Computed values

According to r2SCAN with semicore states, a Ga atom (bonded to 5 O at 1.87 to 2.05 Å) in melt-quenched amorphous InGaZnO₄ (quench rate 3 K/ps) (defect-free, quenched sample 8) (remark: such values missed their lab check; a learned potential made the glass) has a C_Q(⁷¹Ga) of 10.9 MHz. According to HSE06-D3//r2SCAN+rVV10, C₂F₄-adsorbed α-cristobalite SiO₂ (101) surface, 4.9 single silanol groups/nm² (coverage 0.61 per nm², intact) (remark: the same calculation in r2SCAN+rVV10 missed its lab check; at best metastable, as a reacted form is lower in r2SCAN+rVV10) has a binding energy to the surface (negative if bound) of -0.26 eV. At the PBEsol level, a hydrogen interstitial defect in monoclinic hafnia in No. 14 (charge +1) shows an on-site spring constant k_min of hydrogen in the most compliant direction of 2.1 eV/Å², an intermediate principal value of the onsite force-constant tensor Φii of the hydrogen atom of 2.9 eV/Å² and an on-site spring constant k_max of hydrogen in the direction of greatest stiffness of 36.9 eV/Å². At the RPBE//rev-vdW-DF2 level, the decomposition of the SiO adsorbate to O and Si adatoms on ruthenium (101̄1) (remark: not checked against measurements) shows a reaction energy for separately adsorbed reactants and products of -0.59 eV.